r2SCAN meta-GGA predicts that intermetallic CuAu6 (space group P4/mmm) has an average QTAIM atomic volume of Cu of 11.4 Å³ and an average QTAIM atomic volume of Au of 19.2 Å³.
r2SCAN meta-GGA predicts that intermetallic LaFe2In (space group Pmma) has an average QTAIM atomic volume of La of 23.8 Å³, an average QTAIM atomic volume of Fe of 15.4 Å³ and an average QTAIM atomic volume of In of 28.4 Å³.
r2SCAN meta-GGA predicts that intermetallic BaMg2IrAl (space group P4/mmm) has an average QTAIM atomic volume of Ba of 30.8 Å³, an average QTAIM atomic volume of Mg of 9.8 Å³, an average QTAIM atomic volume of Ir of 60.3 Å³ and an average QTAIM atomic volume of Al of 15.6 Å³.
r2SCAN meta-GGA gives IrZn7 (space group Fm-3m) an average QTAIM atomic volume of Ir of 20.0 Å³ and an average QTAIM atomic volume of Zn of 12.9 Å³.
r2SCAN meta-GGA gives calcium cobalt germanide (CaCo2Ge2) (space group P4/nmm) an average QTAIM atomic volume of Ca of 12.8 Å³, an average QTAIM atomic volume of Co of 15.0 Å³ and an average QTAIM atomic volume of Ge of 18.7 Å³.
r2SCAN meta-GGA gives Ba2AlGe3 (space group Fmmm) an average QTAIM atomic volume of Ba of 29.0 Å³, an average QTAIM atomic volume of Al of 16.5 Å³ and an average QTAIM atomic volume of Ge of 31.5 Å³.
r2SCAN+rVV10 gives potassium niobium arsenide (K7NbAs4) (space group Pmn21) an average QTAIM atomic volume of K of 23.6 Å³, an average QTAIM atomic volume of Nb of 18.0 Å³ and an average QTAIM atomic volume of As of 49.2 Å³.
r2SCAN meta-GGA predicts that intermetallic ScZr2Cu3 (space group P4/mmm) has an average QTAIM atomic volume of Sc of 11.6 Å³, an average QTAIM atomic volume of Zr of 15.9 Å³ and an average QTAIM atomic volume of Cu of 20.0 Å³.
r2SCAN meta-GGA gives Nd5As2O10Cl (space group C2/m) an average QTAIM atomic volume of Nd of 17.1 Å³, an average QTAIM atomic volume of As of 14.7 Å³, an average QTAIM atomic volume of O of 14.4 Å³ and an average QTAIM atomic volume of Cl of 28.9 Å³.
r2SCAN+rVV10 predicts that C18H17NO2S (space group P21) has an average QTAIM atomic volume of C of 10.1 Å³, an average QTAIM atomic volume of H of 6.4 Å³, an average QTAIM atomic volume of O of 14.9 Å³, an average QTAIM atomic volume of N of 13.5 Å³ and an average QTAIM atomic volume of S of 26.5 Å³.
r2SCAN meta-GGA gives intermetallic Ti3PdAl2 (space group Cmmm) an average QTAIM atomic volume of Ti of 12.2 Å³, an average QTAIM atomic volume of Pd of 25.3 Å³ and an average QTAIM atomic volume of Al of 16.9 Å³.
r2SCAN+rVV10 gives barium zirconium selenide (BaZrSe3) (space group Pnma) an average QTAIM atomic volume of Ba of 26.0 Å³, an average QTAIM atomic volume of Zr of 13.6 Å³ and an average QTAIM atomic volume of Se of 32.4 Å³.